Computed values

When FePb in P6/mmm is calculated with HISS, the DOS near E<sub>F</sub> (about ±0.2 eV) is 0.306 states/eV per atom, the spin polarisation of the electronic states near the Fermi level is 2.99 % and the largest single-site spin moment (m<sub>max</sub>) is 3.167 μ_B.

When Al<sub>2</sub>C<sub>3</sub> in C2/m (in the unit cell of Mg<sub>2</sub>C<sub>3</sub>) is calculated with DFT (LDA), the DOS near E<sub>F</sub> (about ±0.2 eV) is 0.313 states/eV per atom.

When Ag2HgPbS2Se2 in Fmm2 is calculated with r2SCAN+rVV10, the DOS near E<sub>F</sub> (about ±0.2 eV) is 0.125 states/eV per atom.

We ran DFT-r2SCAN on Ni2AuIn in P4/mmm (remark: doubtful: the average over energy may be far from the value at the Fermi level itself, and can even change the other way) and found that its DOS near E<sub>F</sub> (about ±0.2 eV) is 0.306 states/eV per atom.

When ZrNbN<sub>2</sub> in P4/mmm (strained +1.12% in shear between [110] and [001]) is calculated with DFT-PBEsol, the DOS near E<sub>F</sub> (about ±0.2 eV) is 0.437 states/eV per atom, the average electron speed at the Fermi level is 8.500 10⁵ m/s, the strain energy E<sub>s</sub> is 0.407 meV per atom and the shear stress component is 1.137 GPa.

When Sn<sub>7</sub>C in P-43m (strained +4.5% in shear between [001] and [110]) is calculated with DFT (LDA), the DOS near E<sub>F</sub> (about ±0.2 eV) is 0.278 states/eV per atom, the strain energy E<sub>s</sub> is 5.068 meV per atom and the shear stress component is 1.317 GPa.

We ran DFT-HSE06 on WMn<sub>2</sub> in Fd-3m and found that its DOS near E<sub>F</sub> (about ±0.2 eV) is 0.847 states/eV per atom.

When BaCo<sub>2</sub>Sb<sub>2</sub> in I4/mmm (in the unit cell of BaRh<sub>2</sub>Sb<sub>2</sub>) is calculated with DFT-HSE06, the DOS near E<sub>F</sub> (about ±0.2 eV) is 0.459 states/eV per atom, the spin polarisation of the electronic states near the Fermi level is -30.21 % and the largest single-site spin moment (m<sub>max</sub>) is 2.277 μ_B.